Simulation summary

| formula | symmetry | theory | result |
|---|---|---|---|
| C12H26N6O8 | P-1 | r2SCAN+rVV10 | B/G ratio 2.47; P-wave velocity VP 5.04 km s⁻¹; shear sound velocity 2.59 km s⁻¹; mean sound speed 2.90 km s⁻¹; θD 435 K; minimum phonon thermal conductivity 1.4 W m⁻¹ K⁻¹ |
| monoclinic As4 Co3 Mg3 O16 | P2_1/c | r2SCAN+U | mean Bader effective charge QB of Mg 1.78 e; mean Bader effective charge QB of Co 1.42 e; mean Bader effective charge QB of As 2.84 e; mean Bader effective charge QB of O -1.31 e |
| orthorhombic Ca1 H8 La2 | Immm | r2SCAN shifted to the HSE06 gap | theoretical absorption onset relative to the band gap 0.82 eV; lowest photon energy with direct absorption coefficient α_dir ≥ 10 μm⁻¹ 3.07 eV; direct optical absorption coefficient α at λ = 589 nm 0.00 per μm; photovoltaic efficiency limit of a 0.5 μm film from direct optical transitions 4.2 % |
| monoclinic Cu1 Pt1 Se4 | C2/m | r2SCAN+rVV10 | Fermi-level DOS including spin-orbit effects 0.42 per eV per atom |